Simulation summary

r²SCAN+rVV10 with HSE06 band edges run on AgMg2InSe4 in I-42m, Mg vacancy (V_Mg), in the growth limit that most favours this defect (remark: further charges may be stable) finished: midgap formation energy = 1.57 eV
r²SCAN+U run on Na3VF6 in P21/c, (10-1) surface, ending in F over F finished: outward displacement of the outermost F atoms relative to the slab centre = -0.17 angstrom
r2SCAN run on A15 Mo3Sn (110) in Pm-3n, outermost layer Mo, subsurface Mo and Mo finished: workfunction = 4.0 eV
r²SCAN+rVV10 with HSE06 band edges run on MgZn2Te3 in Cc, H interstitial defect (H_i) finished: (-/+) CTL above the VBM = 1.05 eV, (-/+) CTL below the CBM = 1.53 eV